Computed values

compound, functional, specific resistance [fΩ m²]
a Σ5(210) grain boundary in Cu with S in hole 1, "r²SCAN (CP2K, on a learned potential's structure)", 0.8418
(112̄2) GB in Ru, "LDA (CP2K, on a learned potential's structure)", 0.3984